| Compound | System | Theory | Energy of mixing from SnSiS2Se2 and SnSiS2Te2 as such sheets [meV/atom] |
|---|---|---|---|
| Sn2Si2S4Te3Se | sheet | PET-MAD-S 1.6 (machine-learned potential) | -2.001 |